crystal	symmetry	theory	result
TaFrCl6	C2/c, #15	r2SCAN+SOC	valence-band spin splitting Δv 0.00 meV; valence-band spin-splitting coefficient α 0.00 eV Å; spin splitting ΔCB 0.00 meV; conduction band spin splitting parameter αc 0.00 eV Å
Sr8As3PBr4	R-3m, #166	r2SCAN+SOC	valence-band spin splitting Δv 0.00 meV; valence-band spin-splitting coefficient α 0.00 eV Å; spin splitting ΔCB 0.00 meV; conduction band spin splitting parameter αc 0.00 eV Å
InCaKCl4	I4mm, #107	r2SCAN+SOC	valence-band spin splitting Δv 9 meV; spin splitting ΔCB 11 meV; conduction band spin splitting parameter αc 0.12 eV Å
C14H10FNO2	P2_1, #4	r2SCAN+SOC	valence-band spin splitting Δv 0.00 meV; spin splitting ΔCB 0.00 meV
Na3GaF6	P21/c	r2SCAN+SOC	valence-band spin splitting Δv 0.00 meV; valence-band spin-splitting coefficient α 0.00 eV Å; spin splitting ΔCB 0.00 meV; conduction band spin splitting parameter αc 0.00 eV Å
RaPoO3	P21/m	r2SCAN+SOC	valence-band spin splitting Δv 0.00 meV; valence-band spin-splitting coefficient α 0.00 eV Å; spin splitting ΔCB 0.00 meV; conduction band spin splitting parameter αc 0.00 eV Å
C4H4CuN2O4Re	P2_1/c, #14	r2SCAN+SOC	valence-band spin splitting Δv 0.00 meV; valence-band spin-splitting coefficient α 0.00 eV Å; spin splitting ΔCB 0.00 meV; conduction band spin splitting parameter αc 0.00 eV Å
meridianiite-type MgCrO4·11H2O	-	r2SCAN+SOC	valence-band spin splitting Δv 0.00 meV; valence-band spin-splitting coefficient α 0.00 eV Å; spin splitting ΔCB 0.00 meV; conduction band spin splitting parameter αc 0.00 eV Å
C15H13N3O3	P-1	r2SCAN+SOC	valence-band spin splitting Δv 0.00 meV; valence-band spin-splitting coefficient α 0.00 eV Å; spin splitting ΔCB 0.00 meV; conduction band spin splitting parameter αc 0.00 eV Å
SrCaMgP2	Cmc21	r2SCAN+SOC	valence-band spin splitting Δv 8 meV; valence-band spin-splitting coefficient α 0.11 eV Å; spin splitting ΔCB 0.00 meV
RbGeNbS5	P-1, #2	r2SCAN+SOC	valence-band spin splitting Δv 0.00 meV; valence-band spin-splitting coefficient α 0.00 eV Å; spin splitting ΔCB 0.00 meV; conduction band spin splitting parameter αc 0.00 eV Å
Al2RuTi	F-43m, #216	r2SCAN+SOC	valence-band spin splitting Δv 0.00 meV; spin splitting ΔCB 0.00 meV; conduction band spin splitting parameter αc 0.11 eV Å
InTeI	P2_1/c, #14	r2SCAN+SOC	valence-band spin splitting Δv 0.00 meV; valence-band spin-splitting coefficient α 0.00 eV Å; spin splitting ΔCB 0.00 meV; conduction band spin splitting parameter αc 0.00 eV Å
strontium stannate	C2/m, #12	r2SCAN+SOC	valence-band spin splitting Δv 0.00 meV; valence-band spin-splitting coefficient α 0.00 eV Å; spin splitting ΔCB 0.00 meV; conduction band spin splitting parameter αc 0.00 eV Å
KFr3H4	Cmmm, #65	r2SCAN+SOC	valence-band spin splitting Δv 0.00 meV; valence-band spin-splitting coefficient α 0.00 eV Å; spin splitting ΔCB 0.00 meV; conduction band spin splitting parameter αc 0.00 eV Å
CsRb2K3Cl6	C2/m	r2SCAN+SOC	valence-band spin splitting Δv 0.00 meV; valence-band spin-splitting coefficient α 0.00 eV Å; spin splitting ΔCB 0.00 meV; conduction band spin splitting parameter αc 0.00 eV Å
GeTaF7	P2_1/m, #11	r2SCAN+SOC	valence-band spin splitting Δv 0.00 meV; valence-band spin-splitting coefficient α 0.00 eV Å; spin splitting ΔCB 0.00 meV; conduction band spin splitting parameter αc 0.00 eV Å
Ba3MgTiWO9	P63mc	r2SCAN+SOC	valence-band spin splitting Δv 0.00 meV; spin splitting ΔCB 0.00 meV
Hg3Nb2SO4F10	Fdd2, #43	r2SCAN+SOC	valence-band spin splitting Δv 0.00 meV; spin splitting ΔCB 0.00 meV; conduction band spin splitting parameter αc 0.08 eV Å
Tl3NaCs2Cl6	C2/m, #12	r2SCAN+SOC	valence-band spin splitting Δv 0.00 meV; valence-band spin-splitting coefficient α 0.00 eV Å; spin splitting ΔCB 0.00 meV; conduction band spin splitting parameter αc 0.00 eV Å
CuKF6	C2/m, #12	r2SCAN+SOC	valence-band spin splitting Δv 0.00 meV; valence-band spin-splitting coefficient α 0.00 eV Å; spin splitting ΔCB 0.00 meV; conduction band spin splitting parameter αc 0.00 eV Å
WCu6SiS8	P6_3mc, #186	r2SCAN+SOC	valence-band spin splitting Δv 0.00 meV; valence-band spin-splitting coefficient α 0.09 eV Å; spin splitting ΔCB 36 meV
Ba4SiBr4	C2/m, #12	r2SCAN+SOC	valence-band spin splitting Δv 0.00 meV; valence-band spin-splitting coefficient α 0.00 eV Å; spin splitting ΔCB 0.00 meV; conduction band spin splitting parameter αc 0.00 eV Å
C12H14Cl2O5S	P-1, #2	r2SCAN+SOC	valence-band spin splitting Δv 0.00 meV; valence-band spin-splitting coefficient α 0.00 eV Å; spin splitting ΔCB 0.00 meV; conduction band spin splitting parameter αc 0.00 eV Å
Tl2CaGeCl6	R-3	r2SCAN+SOC	valence-band spin splitting Δv 0.00 meV; valence-band spin-splitting coefficient α 0.00 eV Å; spin splitting ΔCB 0.00 meV; conduction band spin splitting parameter αc 0.00 eV Å
P4O6S4	I-4c2, #120	r2SCAN+SOC	valence-band spin splitting Δv 0.00 meV; spin splitting ΔCB 0.00 meV
kesterite-type CZTS	-	r2SCAN+SOC	valence-band spin splitting Δv 0.00 meV; spin splitting ΔCB 0.00 meV; conduction band spin splitting parameter αc 0.07 eV Å
VCa2N3	C2/c, #15	r2SCAN+SOC	valence-band spin splitting Δv 0.00 meV; valence-band spin-splitting coefficient α 0.00 eV Å; spin splitting ΔCB 0.00 meV; conduction band spin splitting parameter αc 0.00 eV Å
IrK3F8	I4/mmm, #139	r2SCAN+SOC	valence-band spin splitting Δv 0.00 meV; valence-band spin-splitting coefficient α 0.00 eV Å; conduction-band split-off energy 0.57 eV; spin splitting ΔCB 0.00 meV; conduction band spin splitting parameter αc 0.00 eV Å
C32H24N2O2	P-1	r2SCAN+SOC	valence-band spin splitting Δv 0.00 meV; valence-band spin-splitting coefficient α 0.00 eV Å; spin splitting ΔCB 0.00 meV; conduction band spin splitting parameter αc 0.00 eV Å
RbSbP2O8	P-3, #147	r2SCAN+SOC	valence-band spin splitting Δv 0.00 meV; valence-band spin-splitting coefficient α 0.00 eV Å; spin splitting ΔCB 0.00 meV; conduction band spin splitting parameter αc 0.00 eV Å
Ca2Rb3Cl2F5	I4/mmm, #139	r2SCAN+SOC	valence-band spin splitting Δv 0.00 meV; valence-band spin-splitting coefficient α 0.00 eV Å; spin splitting ΔCB 0.00 meV; conduction band spin splitting parameter αc 0.00 eV Å